Within DFT (r2SCAN), the Pt-Cu-Sn compound Pt3CuSn [C2/c] is found to have a volume-normalized absorption cross section of a small nanosphere in water (400–700 nm) of 20 μm²/μm³ and a volume-normalized absorption cross section of a small nanosphere in water (700–1350 nm) of 5.4 μm²/μm³.